Simulation summary

r2SCAN meta-GGA predicts that TiGeO₄ (I4₁md, No. 109) (temperature: 300, carriers: electrons, doping: 19) has a μ_e (AMSET, 300 K, second-best axis) of 14 cm² V⁻¹ s⁻¹, a polar optical phonon (POP) fraction of intrinsic electron scattering at 300 K of 98 %, a polar optical phonon scattering rate of electrons in the pure crystal at 300 K of 55.5 per ps, a μ_n from AMSET at 300 K and 10¹⁹ electrons/cm³ of 31 cm² V⁻¹ s⁻¹, an n-type electrical conductivity from AMSET at a carrier density of 10¹⁹ cm⁻³ and T = 300 K of 49 S/cm and a maximum n-type power factor along the best axis at 300 K (AMSET) of 12.5 μW/(cm K²).